First-principles data

Within PBE, Ga5Al3N8 (Cm) (+2.4% biaxial strain in the (001) plane) is found to have a me* of 0.20 m0.
Sn9Si3O16 (C222) (-1.5% biaxial strain in the (001) plane) was studied in r2SCAN, where its me* equals 0.48 m0.
Within PBEsol, GaInS₆Sc₂ (Cm, No. 8) (remark: doubtful) is found to have a me* of 0.86 m0.
CdS₆Sn₅ (Pm, No. 6) ((010)-plane biaxial strain: +0.75%) was studied in LDA, where its me* equals 0.34 m0.
Within PBE, KCu7O4 (C2/m) is found to have a me* of 1.12 m0.
A sheet of NbMo2ReS8 (+1% biaxial strain in its plane) was studied in GFN1-xTB (tight binding), where its me* equals 0.77 m0.
Within PBEsol, ordered LaCl₁.₅Br₁.₅ (Pm, No. 6) ([010], [001] shear strain component = +3.6%) (remark: doubtful) is found to have a me* of 4.00 m0.
O₃PbZr (Pm3̄m, No. 221) (at the lattice parameters of PbTiO₃) was studied in PBE, where its me* equals 0.24 m0.
Within r2SCAN, HfO₆Sr₂Ti (Amm2, No. 38) (remark: doubtful) is found to have a me* of 2.87 m0.
demicheleite-(Br) (BiBrS) (ε_[001] = +2.4%, uniaxial) was studied in PBE+D3(BJ), where its me* equals 0.38 m0.
Within LDA, MgCd2S3 (P63mc) (+2% biaxial strain in the (10-10) plane, other dimensions held) is found to have a me* of 0.14 m0.
ordered Mg₀.₅Hg₀.₅S (R3m, No. 160) was studied in rev-vdW-DF2 (remark: doubtful: the gap is so narrow that the bands may be inverted), where its me* equals 0.07 m0.
Within r2SCAN, Sr2HfZrO6 (Fm-3m) (at 3 GPa) is found to have a me* of 0.50 m0.
ordered SrBr₁.₅I₀.₅ (P6̄m2, No. 187) ((101̄0)-plane biaxial strain: +1.5%) was studied in LDA, where its me* equals 0.40 m0.
Within r2SCAN, KLaTiO4 (P4/nmm) (-0.8% biaxial strain in the (001) plane) is found to have a me* of 0.88 m0.
ordered Sn₀.₅Ge₀.₅S₂ (P3̄m1, No. 164) was studied in rev-vdW-DF2, where its me* equals 0.39 m0.